When a C atom (in C13H17Hf; bonded to 3 C and Hf; one of 2 alike) of the adsorbed product of the step O-H* + Hf(MeCp)2Me(OMe) → O-Hf(MeCp)2Me* + MeOH on α-cristobalite SiO2(101) with 4.9 single silanols per nm² (coverage 0.61 per nm²) is calculated with HSE06 ΔSCF on r2SCAN+rVV10 geometries (remark: its lab check passed, but had no case like this; the product may have lower forms), the core-level C 1s binding energy (from the vacuum level of the adsorbate-free surface, calibrated to one measured line) is 290.33 eV. When gaseous MnBr(CO)3⁺ (sextet, cation of: bromotricarbonylmanganese) is calculated with ωB97X-D3(BJ), the zero-point energy is 0.597 eV, the lowest harmonic wavenumber is 26 cm-1 and the highest harmonic wavenumber is 2343 cm-1. We ran DD-PBE0 on HSE06 geometries on a Co interstitial in baddeleyite-type HfO2 (charge +2, spin 1/2, about Ci symmetry, nucleus: Hf with 7 O at 2.02 to 2.27 Å, 3.29 Å from the atom with the most spin, mean of 2 alike) and found that its net spin on the atom (in its Voronoi cell) is 0.000 electrons. We ran scalar-relativistic CCSD(T) on an isolated neutral Br–Sr atom pair (lowest electronic state found, head-on collision, by centre-of-mass energy) (remark: not checked against measurements) and found that its distance of closest approach (at 1000 eV) is 0.625 Å and its distance of closest approach (at 3000 eV) is 0.4423 Å. When the surface reaction SiI2N(C(CH3)(NCH(CH3)2))(CH(CH3)2)(ads) → iPr-AMD(ads) + SiI2(ads) on δ-Ni2Si(100) with Ni termination (lattice parameters b < a < c) (iPr-amd: N,N'-diisopropylacetamidinate) is calculated with rev-vdW-DF2 (remark: not checked against measurements; a bond is so stretched that an adsorbate may be little more than its pieces), the reaction energy (each species adsorbed separately) is -0.85 eV. When the [ZrF3(H2O)5]⁺ cation in water (square antiprismatic, singlet) is calculated with ωB97M-V/SMD//B3LYP-D4 with 12 explicit outer waters, the total intrinsic atomic orbital charge on the outer waters is 0.53 e. We ran r2SCAN+rVV10 on a surface Rh atom (bonded to 9 Rh, and to N of the adsorbate; 0.1 Å above the adsorbate-free surface's top heavy atom; one of 2 alike) beside intact adsorbed N2H4 on Rh(111) (clean surface) (coverage 1.01 per nm²) and found that its shortest bond length Rh-Rh is 2.67 Å, its longest bond length Rh-Rh is 2.72 Å and its bond length Rh-N (to the adsorbate) is 2.13 Å. We ran ωB97M-V//ωB97X-D3(BJ) on an intermediate formed when TiCl4 undergoes gas-phase ligand exchange with AlH3 to yield TiHCl3 and AlH2Cl (singlet, with both the old and the new bonds) (remark: not checked against measurements) and found that its enthalpy at 298 K relative to the separated reactants is -72.0 kJ/mol. When the oxidation reaction between H2O2(aq) and the silicon-carbon bond of Si(OSiH3)3-CH3 (cluster representation of a low-permittivity organosilicate) (3 further explicit waters, etchant at 1 mol/L, multistep oxidation) is calculated with LC-ωPBE-D3(BJ)/SMD//B3LYP-D4 (remark: this method missed its lab check), the Gibbs energy of the reactant complex relative to the separated reactants (25 °C) is 34.9 kJ/mol, the Gibbs energy of the intermediate relative to the separated reactants (adduct, 25 °C) is 112.3 kJ/mol, the Gibbs energy of the second transition state relative to the separated reactants (C-O forms, Si-C breaks and O-O breaks, 25 °C) is 203.4 kJ/mol and the Gibbs energy of the product complex relative to the separated reactants (25 °C) is -306.1 kJ/mol. We ran rev-vdW-DF2 on PO adsorbed on Si-terminated Mo3Si(110) and found that its net Bader charge on the adsorbate is -1.00 e, its work function change on adsorption (one adsorbate per 1.35 nm²) is 0.22 eV and its highest harmonic wavenumber of the adsorbate is 708 cm-1. We ran r2SCAN + transition-state theory on H interstitial in an amorphous In-Zn mixed oxide (In:Zn = 5:1 by moles of metal) (mean over samples) (remark: a learned potential made the glass; the activation energy is too high, to judge by measurements) and found that its activation energy of the defect's diffusivity (charge +1, 100 to 400 °C) is 1.15 eV. When a C atom (bonded to F and 2 C, and to Co of the surface) of intact adsorbed hexafluorobutadiene on Co(0001) (clean surface) (coverage 1.19 per nm²) is calculated with PBEsol ΔSCF on r2SCAN+rVV10 geometries (remark: not checked against measurements), the core-level C 1s binding-energy shift (relative to C bonded to 2 C and F in gaseous C4F6, after adding the adsorbate-free surface's work function) is -2.73 eV.